Computed values

KNaBa2Br6 in R3 by r2SCAN -> mean electron effective mass 0.39 m_e
CsAuCdTe2 in Cmme by PBEsol (remark: doubtful) -> mean electron effective mass 0.38 m_e